Computed values

When tetragonal Pt5Sn2 in P4/mmm, no. 123 is calculated with WC (remark: doubtful: it includes the strain energy of another functional's geometry), the formation energy is -0.30 eV atom⁻¹.